Simulation summary

| Crystal | Symmetry | Case | Method | Median free path (heat carriers) [nm] | Median speed (heat carriers) [km/s] | Median lifetime (heat carriers) [ps] |
|---|---|---|---|---|---|---|
| Ag3LiO2 | Ibam, No. 72 | temp. 300 K | r2SCAN meta-GGA | 6.7 | 1.6 | 4.6 |
| Nb2B3 | Cmcm | at 300 K | r2SCAN meta-GGA | 200 | 4.3 | 43 |
| double perovskite FeO6SbSr2 | P21/c, No. 14 | temp. 600 K | r²SCAN+U | 1.8 | 2.6 | 0.79 |
| BiCa2OSbSr2 | I4mm, No. 107 | temp. 600 K | r²SCAN+rVV10 | 18 | 2.4 | 7.6 |
| beta-BrHfN | - | temp. 300 K | r²SCAN+rVV10 | 40 | 2.4 | 16 |
| Na3RuO4 | C2/m | at 300 K | r2SCAN meta-GGA | 17 | 3.2 | 5.4 |
| FO3SeTm | P21/c, No. 14 | temp. 600 K | r2SCAN meta-GGA | 9.9 | 2.3 | 3.5 |
| CrCu2Se4 | I-42m, No. 121 | temp. 300 K | r²SCAN+rVV10 | 45 | 1.9 | 22 |
| Ba2GaNbO6 | Fm-3m, No. 225 | temp. 300 K | r2SCAN meta-GGA | 26 | 3.3 | 7.7 |
| Ge2La6MgS14 | P3, No. 143 | temp. 300 K | r2SCAN meta-GGA | 55 | 2.6 | 18 |
| ZnAl2Se4 | Fd-3m | at 600 K | r2SCAN meta-GGA | 35 | 2.9 | 11 |
| PdSSn | P213, No. 198 | temp. 600 K | r2SCAN meta-GGA | 67 | 2.3 | 29 |
| Sr2ZnMnO2S2 | P3m1 | at 300 K | r2SCAN meta-GGA | 28 | 2.5 | 9.3 |
| MgO6Ti2Zn | R3, No. 146 | temp. 300 K | r2SCAN meta-GGA | 51 | 4.3 | 9.3 |
| Al5CuSe8 | F-43m, No. 216 | temp. 600 K | r2SCAN meta-GGA | 35 | 2.9 | 11 |
| Ga2InSb3 | Cc, No. 9 | temp. 600 K | r²SCAN+rVV10 | 150 | 2.2 | 70 |
| AgZnInSe3 | Cm | at 300 K | r²SCAN+rVV10 | 15 | 1.6 | 9.4 |
| BaF4Pd | I4/mcm, No. 140 | temp. 300 K | r2SCAN meta-GGA | 27 | 1.8 | 13 |
| epsilon-NTi2 | P42/mnm, No. 136 | temp. 600 K | r2SCAN meta-GGA | 37 | 3.9 | 9.8 |
| wurtsalt N2ZnZr | P3m1, No. 156 | temp. 300 K | r2SCAN meta-GGA | 21 | 3.4 | 4.6 |
| FeO8Pt3 | P63mc, No. 186 | temp. 600 K | r2SCAN meta-GGA | 52 | 2.8 | 14 |
| K2B2S7 | C2/c | at 300 K | r2SCAN meta-GGA | 14 | 2.2 | 6.1 |
| chalcopyrite BeGeP2 | - | temp. 300 K | r2SCAN meta-GGA | 520 | 3.8 | 130 |
| CaMnO2 | Pmmn, No. 59 | temp. 300 K | r²SCAN+U | 23 | 3.9 | 5.3 |
| KP | P212121, No. 19 | temp. 300 K | r²SCAN+rVV10 | 7.5 | 1.8 | 4.0 |
| Fe2K3Se4 | Pnma, No. 62 | temp. 300 K | r²SCAN+rVV10 | 13 | 1.7 | 6.3 |
| MnRuSe2 | P-4m2, No. 115 | temp. 300 K | r²SCAN+rVV10 | 59 | 2.1 | 24 |
| BaP2Si | C2/c, No. 15 | temp. 300 K | r²SCAN+rVV10 | 8.0 | 2.2 | 5.2 |
| ordered Cd0.75Zn0.25O | Pmn21, No. 31 | temp. 300 K | r2SCAN meta-GGA | 26 | 1.7 | 15 |
| GaAlVF6 | P312 | at 300 K | r²SCAN+U | 2.6 | 1.9 | 1.3 |
| Sr2ZnAsP | Cmc21 | at 600 K | r²SCAN+rVV10 | 11 | 2.4 | 3.6 |
| AlPSe3S | P1 | at 300 K | r²SCAN+rVV10 | 43 | 2.1 | 19 |